Te₄Zr₅ [I4/m, #87] by DFT-r2SCAN -> volumetric mass density 7.01 g/cm3, signed distance to the hull of all other phases (positive above) -20 meV/atom, E_coh 5.12 eV/atom, density of states at the Fermi level 0.63 per eV per atom
TiSeCl [P21/m], (001) surface by r2SCAN+rVV10 -> work function Φ 5.41 eV